First-principles data

| crystal | system | functional | remark | Ru 3d5/2 BE (vs. E$_{F}$, one-point calibration to experiment) [eV] | ΔBE(Ru 3d5/2) vs. the substrate peak [eV] | initial-state contribution to the Ru 3d5/2 core-level shift relative to the substrate peak [eV] | final-state (screening) contribution to the Ru 3d5/2 binding energy shift from the substrate line [eV] |
|---|---|---|---|---|---|---|---|
| clean Ru(0001) | surface Ru atom (bonded to 9 Ru, and to O of the adsorbate; level with the adsorbate-free surface's top heavy atom; one of 2 alike) beside intact adsorbed acetylacetone (enol), coverage 0.99 per nm² | r2SCAN ΔSCF on r2SCAN+rVV10 geometries | its lab check passed, but had no case like this | 279.81 | -0.19 | -0.14 | -0.05 |